DFT results

[HSE06] Si (silicon), C-Al pair (C_i–Al_Si), total magnetic moment 0 μB for q = +1 and 1 μB for q = 0, metastable configuration at q = 0 (remark: it has rearranged away from the named sites; the same atoms are lower as another defect; from an extrapolated curve; such barriers missed their lab check, and real ones can be far lower): E_b,n (classical, CC diagram, q = +1 before capture) = 1.19 eV